Simulation summary

Calculations on MgMnSe2 in P-4m2 with r2SCAN+rVV10 yield a percent change of axes for 1 percent of volume (a) of 0.34 and a percent change of axes for 1 percent of volume (c) of 0.32.
Calculations on tetragonal Ba3Hf2Se7 in I4/mmm with r2SCAN+rVV10 yield a percent change of axes for 1 percent of volume (a) of 0.32 and a percent change of axes for 1 percent of volume (c) of 0.36.
Calculations on rhombohedral boron carbide with DFT (r2SCAN) yield a percent change of axes for 1 percent of volume (a) of 0.33 and a percent change of axes for 1 percent of volume (c) of 0.34.
Calculations on cavoite (CaV3O7) with r2SCAN+U yield a percent change of axes for 1 percent of volume (a) of 0.86, a percent change of axes for 1 percent of volume (b) of -0.02 and a percent change of axes for 1 percent of volume (c) of 0.16.
Calculations on tetragonal strontium hydride chloride in P4/nmm with DFT (r2SCAN) yield a percent change of axes for 1 percent of volume (a) of 0.30 and a percent change of axes for 1 percent of volume (c) of 0.41.
Calculations on tetragonal La3Ni2B2N3 in I4/mmm with DFT (r2SCAN) yield a percent change of axes for 1 percent of volume (a) of 0.35 and a percent change of axes for 1 percent of volume (c) of 0.30.
Calculations on tetragonal Ba3GeO5 in I4/mcm with DFT (r2SCAN) yield a percent change of axes for 1 percent of volume (a) of 0.41 and a percent change of axes for 1 percent of volume (c) of 0.19.
Calculations on orthorhombic calcium titanate in Cmcm with DFT (r2SCAN) yield a percent change of axes for 1 percent of volume (a) of 0.37, a percent change of axes for 1 percent of volume (b) of 0.31 and a percent change of axes for 1 percent of volume (c) of 0.32.
Calculations on kesterite-type Cu2ZnGeTe4 with r2SCAN+rVV10 yield a percent change of axes for 1 percent of volume (a) of 0.34 and a percent change of axes for 1 percent of volume (c) of 0.33.
With DFT (r2SCAN), we obtain for trigonal Mn2Co3Ga in P-3m1 a percent change of axes for 1 percent of volume (a) of 0.33 and a percent change of axes for 1 percent of volume (c) of 0.34.
Calculations on Sr2GeO4 in P21/c with DFT (r2SCAN) yield a percent change of axes for 1 percent of volume (a) of 0.37, a percent change of axes for 1 percent of volume (b) of 0.28 and a percent change of axes for 1 percent of volume (c) of 0.36.
With DFT (r2SCAN), we obtain for hexagonal Co2Al5 in P63/mmc a percent change of axes for 1 percent of volume (a) of 0.34 and a percent change of axes for 1 percent of volume (c) of 0.32.
With DFT (r2SCAN), we obtain for Mg10Si3O14F4 in Pnnm a percent change of axes for 1 percent of volume (a) of 0.35, a percent change of axes for 1 percent of volume (b) of 0.33 and a percent change of axes for 1 percent of volume (c) of 0.32.
With DFT (r2SCAN), we obtain for Gd2BiO2 in I4/mmm a percent change of axes for 1 percent of volume (a) of 0.27 and a percent change of axes for 1 percent of volume (c) of 0.46.
With DFT (r2SCAN), we obtain for hexagonal YCo4B in P6/mmm a percent change of axes for 1 percent of volume (a) of 0.37 and a percent change of axes for 1 percent of volume (c) of 0.26.
With DFT (r2SCAN), we obtain for tetragonal Pr2Mn2O3Se2 in I4/mmm a percent change of axes for 1 percent of volume (a) of 0.18 and a percent change of axes for 1 percent of volume (c) of 0.63.